1. rhombohedral RbCeZn$_2$Br$_8$ (No. 148): r²SCAN+U shifted to the HSE06 gap threshold energy for direct absorption of 1 per micrometer 5.06 eV, calculated optical absorption onset relative to E$_g$ 0.90 eV, threshold energy for direct absorption of 10 per micrometer 5.98 eV, linear absorption coefficient (direct transitions, 589 nm) 0.00 per μm, maximum theoretical PV efficiency for a 0.5-micrometer-thick absorber (direct absorption only) 0.0 %
2. Fr2Na3H5 (C2/m): r²SCAN shifted to the HSE06 gap threshold energy for direct absorption of 1 per micrometer 4.16 eV, calculated optical absorption onset relative to E$_g$ 0.16 eV, threshold energy for direct absorption of 10 per micrometer 4.46 eV, linear absorption coefficient (direct transitions, 589 nm) 0.00 per μm, maximum theoretical PV efficiency for a 0.5-micrometer-thick absorber (direct absorption only) 0.0 %
3. Br2FGd (P63/mmc): r²SCAN+rVV10 shifted to the HSE06 gap threshold energy for direct absorption of 1 per micrometer 4.76 eV, calculated optical absorption onset relative to E$_g$ 0.07 eV, threshold energy for direct absorption of 10 per micrometer 5.17 eV, linear absorption coefficient (direct transitions, 589 nm) 0.00 per μm, maximum theoretical PV efficiency for a 0.5-micrometer-thick absorber (direct absorption only) 0.0 %
4. orthorhombic Ba$_2$Si$_2$O$_5$(OH)$_2$·H$_2$O (No. 43): r²SCAN shifted to the HSE06 gap threshold energy for direct absorption of 1 per micrometer 7.23 eV, calculated optical absorption onset relative to E$_g$ 0.64 eV, threshold energy for direct absorption of 10 per micrometer 7.94 eV, linear absorption coefficient (direct transitions, 589 nm) 0.00 per μm, maximum theoretical PV efficiency for a 0.5-micrometer-thick absorber (direct absorption only) 0.0 %
5. K5CuO2S (P4/mmm): r²SCAN+rVV10 shifted to the HSE06 gap threshold energy for direct absorption of 1 per micrometer 3.12 eV, calculated optical absorption onset relative to E$_g$ 0.37 eV, threshold energy for direct absorption of 10 per micrometer 4.21 eV, linear absorption coefficient (direct transitions, 589 nm) 0.00 per μm, maximum theoretical PV efficiency for a 0.5-micrometer-thick absorber (direct absorption only) 2.3 %
6. monoclinic RbSc(CO$_3$)$_2$ (No. 15): r²SCAN shifted to the HSE06 gap threshold energy for direct absorption of 1 per micrometer 6.16 eV, calculated optical absorption onset relative to E$_g$ 0.47 eV, threshold energy for direct absorption of 10 per micrometer 6.62 eV, linear absorption coefficient (direct transitions, 589 nm) 0.00 per μm, maximum theoretical PV efficiency for a 0.5-micrometer-thick absorber (direct absorption only) 0.0 %
7. triclinic C$_{13}$H$_{12}$Br$_2$N$_4$OPb (No. 2): r²SCAN+rVV10 shifted to the HSE06 gap threshold energy for direct absorption of 1 per micrometer 3.07 eV, calculated optical absorption onset relative to E$_g$ 0.01 eV, threshold energy for direct absorption of 10 per micrometer 3.62 eV, linear absorption coefficient (direct transitions, 589 nm) 0.00 per μm, maximum theoretical PV efficiency for a 0.5-micrometer-thick absorber (direct absorption only) 3.7 %
8. monoclinic strontium iron niobate (No. 14): r²SCAN+U shifted to the HSE06 gap threshold energy for direct absorption of 1 per micrometer 3.62 eV, calculated optical absorption onset relative to E$_g$ 0.10 eV, threshold energy for direct absorption of 10 per micrometer 4.17 eV, linear absorption coefficient (direct transitions, 589 nm) 0.00 per μm, maximum theoretical PV efficiency for a 0.5-micrometer-thick absorber (direct absorption only) 0.9 %
9. tetragonal CuMgNiF$_6$ (No. 102): r²SCAN+U shifted to the HSE06 gap threshold energy for direct absorption of 1 per micrometer 5.51 eV, calculated optical absorption onset relative to E$_g$ 1.33 eV, threshold energy for direct absorption of 10 per micrometer 6.09 eV, linear absorption coefficient (direct transitions, 589 nm) 0.00 per μm, maximum theoretical PV efficiency for a 0.5-micrometer-thick absorber (direct absorption only) 0.0 %
10. triclinic C$_{10}$H$_{12}$CdCl$_2$CuN$_4$O$_7$ (No. 2): r²SCAN+rVV10 shifted to the HSE06 gap threshold energy for direct absorption of 1 per micrometer 3.90 eV, calculated optical absorption onset relative to E$_g$ 0.34 eV, threshold energy for direct absorption of 10 per micrometer 4.32 eV, linear absorption coefficient (direct transitions, 589 nm) 0.00 per μm, maximum theoretical PV efficiency for a 0.5-micrometer-thick absorber (direct absorption only) 0.3 %
11. monoclinic Cs$_3$GaO$_3$ (No. 12): r²SCAN shifted to the HSE06 gap threshold energy for direct absorption of 1 per micrometer 4.57 eV, calculated optical absorption onset relative to E$_g$ 0.31 eV, threshold energy for direct absorption of 10 per micrometer 4.88 eV, linear absorption coefficient (direct transitions, 589 nm) 0.00 per μm, maximum theoretical PV efficiency for a 0.5-micrometer-thick absorber (direct absorption only) 0.0 %
12. trigonal CsNaSnBr$_6$ (No. 149): r²SCAN+rVV10 shifted to the HSE06 gap threshold energy for direct absorption of 1 per micrometer 3.38 eV, calculated optical absorption onset relative to E$_g$ 0.17 eV, threshold energy for direct absorption of 10 per micrometer 3.72 eV, linear absorption coefficient (direct transitions, 589 nm) 0.00 per μm, maximum theoretical PV efficiency for a 0.5-micrometer-thick absorber (direct absorption only) 1.8 %
13. rhombohedral potassium iodate (No. 161): r²SCAN shifted to the HSE06 gap threshold energy for direct absorption of 1 per micrometer 4.09 eV, calculated optical absorption onset relative to E$_g$ 0.00 eV, threshold energy for direct absorption of 10 per micrometer 4.51 eV, linear absorption coefficient (direct transitions, 589 nm) 0.00 per μm, maximum theoretical PV efficiency for a 0.5-micrometer-thick absorber (direct absorption only) 0.0 %
14. C6H8Na2O11S2 (P-1): r²SCAN+rVV10 shifted to the HSE06 gap threshold energy for direct absorption of 1 per micrometer 4.46 eV, calculated optical absorption onset relative to E$_g$ 0.15 eV, threshold energy for direct absorption of 10 per micrometer 4.49 eV, linear absorption coefficient (direct transitions, 589 nm) 0.00 per μm, maximum theoretical PV efficiency for a 0.5-micrometer-thick absorber (direct absorption only) 0.0 %
15. KBaMnCl5 (C2/c): r²SCAN+U+rVV10 shifted to the HSE06 gap threshold energy for direct absorption of 1 per micrometer 5.73 eV, calculated optical absorption onset relative to E$_g$ 0.17 eV, threshold energy for direct absorption of 10 per micrometer 6.68 eV, linear absorption coefficient (direct transitions, 589 nm) 0.00 per μm, maximum theoretical PV efficiency for a 0.5-micrometer-thick absorber (direct absorption only) 0.0 %
16. NaNpTiO5 (C2/c): r²SCAN shifted to the HSE06 gap threshold energy for direct absorption of 1 per micrometer 3.08 eV, calculated optical absorption onset relative to E$_g$ 0.25 eV, threshold energy for direct absorption of 10 per micrometer 3.21 eV, linear absorption coefficient (direct transitions, 589 nm) 0.00 per μm, maximum theoretical PV efficiency for a 0.5-micrometer-thick absorber (direct absorption only) 3.7 %
17. monoclinic Bi$_2$SnF$_8$ (No. 12): r²SCAN shifted to the HSE06 gap threshold energy for direct absorption of 1 per micrometer 5.67 eV, calculated optical absorption onset relative to E$_g$ 0.37 eV, threshold energy for direct absorption of 10 per micrometer 5.86 eV, linear absorption coefficient (direct transitions, 589 nm) 0.00 per μm, maximum theoretical PV efficiency for a 0.5-micrometer-thick absorber (direct absorption only) 0.0 %
18. monoclinic Tl$_2$TiCl$_2$F$_4$ (No. 12): r²SCAN shifted to the HSE06 gap threshold energy for direct absorption of 1 per micrometer 3.85 eV, calculated optical absorption onset relative to E$_g$ 0.08 eV, threshold energy for direct absorption of 10 per micrometer 4.03 eV, linear absorption coefficient (direct transitions, 589 nm) 0.00 per μm, maximum theoretical PV efficiency for a 0.5-micrometer-thick absorber (direct absorption only) 0.2 %
19. trigonal Pd$_2$ZrO$_6$ (No. 162): r²SCAN shifted to the HSE06 gap threshold energy for direct absorption of 1 per micrometer 2.83 eV, calculated optical absorption onset relative to E$_g$ 0.02 eV, threshold energy for direct absorption of 10 per micrometer 2.97 eV, linear absorption coefficient (direct transitions, 589 nm) 0.00 per μm, maximum theoretical PV efficiency for a 0.5-micrometer-thick absorber (direct absorption only) 6.6 %
20. NdBN2 (R-3c): r²SCAN shifted to the HSE06 gap (remark: 4f levels left out) threshold energy for direct absorption of 1 per micrometer 3.41 eV, calculated optical absorption onset relative to E$_g$ 0.21 eV, threshold energy for direct absorption of 10 per micrometer 4.20 eV, linear absorption coefficient (direct transitions, 589 nm) 0.00 per μm, maximum theoretical PV efficiency for a 0.5-micrometer-thick absorber (direct absorption only) 1.7 %
21. C5H9ErN2O8 (No. 20): r²SCAN+rVV10 shifted to the HSE06 gap (remark: 4f levels left out) threshold energy for direct absorption of 1 per micrometer 6.43 eV, calculated optical absorption onset relative to E$_g$ 0.09 eV, threshold energy for direct absorption of 10 per micrometer 6.78 eV, linear absorption coefficient (direct transitions, 589 nm) 0.00 per μm, maximum theoretical PV efficiency for a 0.5-micrometer-thick absorber (direct absorption only) 0.0 %
22. triclinic Pr(NH$_2$SO$_3$)$_3$·2H$_2$O (No. 2): r²SCAN+rVV10 shifted to the HSE06 gap (remark: 4f levels left out) threshold energy for direct absorption of 1 per micrometer 7.48 eV, calculated optical absorption onset relative to E$_g$ 0.06 eV, threshold energy for direct absorption of 10 per micrometer 7.73 eV, linear absorption coefficient (direct transitions, 589 nm) 0.00 per μm, maximum theoretical PV efficiency for a 0.5-micrometer-thick absorber (direct absorption only) 0.0 %
23. monoclinic NH$_4$Ga(NH$_3$)F$_4$ (No. 12): r²SCAN+rVV10 shifted to the HSE06 gap threshold energy for direct absorption of 1 per micrometer 7.65 eV, calculated optical absorption onset relative to E$_g$ 0.32 eV, threshold energy for direct absorption of 10 per micrometer 8.75 eV, linear absorption coefficient (direct transitions, 589 nm) 0.00 per μm, maximum theoretical PV efficiency for a 0.5-micrometer-thick absorber (direct absorption only) 0.0 %
24. beta-hafnium nitride chloride: r²SCAN+rVV10 shifted to the HSE06 gap threshold energy for direct absorption of 1 per micrometer 4.47 eV, calculated optical absorption onset relative to E$_g$ 1.27 eV, threshold energy for direct absorption of 10 per micrometer 4.70 eV, linear absorption coefficient (direct transitions, 589 nm) 0.00 per μm, maximum theoretical PV efficiency for a 0.5-micrometer-thick absorber (direct absorption only) 0.1 %